First-principles data

amorphous InGaZnO4 (cooled at 270 K/ps), O atom (bonded to 1 Ga and 2 Zn; 3.10 Å from the defect) at an O vacancy holding one H (charge +1; as H on metal; the missing O was bonded to 2 In and 2 Zn; nearest metals Zn at 2.0 Å, Zn at 2.0 Å, In at 2.1 Å, Zn at 3.2 Å and Ga at 3.3 Å) by HSE06 on r2SCAN geometries (remark: such values missed their lab check; a learned potential made the glass; includes a lasting rearrangement of the glass) -> ¹⁷O quadrupole coupling constant (C_Q) 5.84 MHz
beta-Si3N4 [P63/m], interstitial Rh, net spin 2 μB at charge +1 and 1 μB at charge 0 by DD-r2SCAN -> configuration coordinate displacement ΔQ for the +1/0 transition 3.70 amu^½ Å, maximum displacement of any atom between the q = +1 and q = 0 geometries 0.34 Å
gaseous FeCpH(CO)2⁻, doublet, anion of: dicarbonyl(cyclopentadienyl)hydridoiron by ωB97X-D3(BJ) -> ZPE 2.863 eV
gas-phase reaction SnCl3(O2CH) → SnCl3 + O2CH by r2SCAN-D4//PBE0-D3(BJ) (remark: not checked against measurements) -> reaction enthalpy for bond cleavage at 298 K 309.5 kJ/mol